Simulation summary

MACE-MPA-0+D3(BJ) (machine-learned potential) run on Li4Cd2SiGeO8 (No. 6), neutral lithium vacancy defect (site 1 of 2), pure-element reservoirs, 32-atom supercell finished: defect formation energy = 4.69 eV
PBEsol run on beta-quartz GeO2 (P6222) finished: electron effective mass = 0.39 m_e
revPBE run on Ta3Se4S2, 2D slab finished: DOS within ~0.4 eV of E_F = 0.443 states/eV per atom
PBE run on face-centered cubic palladium, neutral interstitial hydrogen, supercell of 27 atoms finished: largest host-atom relaxation distance = 0.020 Å
r2SCAN run on TiTaAl6 (Cmmm), neutral Ta vacancy, 32-atom cell finished: DOS within ~0.4 eV of E_F = 0.307 states/eV per atom
PBEsol run on SnGeSi4O12 (No. 5) finished: ΔE_mix vs. C2 GeSi2O6 and C2 SnSi2O6 = 3.769 meV atom⁻¹
RPBE run on marcasite FeTe2 (Pnnm), (010) surface, 12.5 Å film (remark: doubtful: it includes the strain energy of another functional's geometry) finished: E_surf = 0.65 J m⁻²
LDA run on Zr4S2Se3Te3 (P3m1), neutral Se vacancy (site 3 of 3), 48-atom cell, from the pure elements (remark: doubtful: it includes the strain energy of another functional's geometry) finished: defect formation energy = 2.38 eV
LDA run on Na6AsPS8 (P-4), neutral Na vacancy (site 3 of 4), 32-atom cell finished: calculated largest gap near E_F = 1.643 eV, calculated energy separation between the highest filled and lowest empty states = 0.000 eV
r2SCAN+D3(BJ) run on AgP2BiSe6 (No. 148), 2D slab, 3L (remark: doubtful) finished: ionization potential = 5.81 eV
HSE06@PBE run on LiAgCl2 (P4/mmm) finished: calculated lowest direct band-gap energy E_dir = 5.167 eV
PET-OMAD-S (machine-learned potential) run on TiPd2Te4Se2 (No. 156), 2D slab, 1L (remark: doubtful: it includes the strain energy of another functional's geometry) finished: enthalpy of formation = -0.41 eV per atom
SevenNet-0 (machine-learned potential) run on Al3In5O12 (No. 1) finished: enthalpy of formation = -2.05 eV per atom
PBEsol run on KNa2CoF6 (No. 225) finished: magnetic moment = 0.40 μB per atom
PET-MAD-S 1.6 (machine-learned potential) run on InAl2Ga3N6 (No. 6) finished: longitudinal wave velocity of the polycrystalline aggregate = 7.745 km s⁻¹, transverse acoustic velocity v_T in polycrystalline form = 4.381 km s⁻¹, elastic-constant Debye temperature T_D = 639.3 K
PBE run on Li4GeSiS6 (Cm), (010) surface, 11.8 Å film finished: E_surf = 0.22 J m⁻²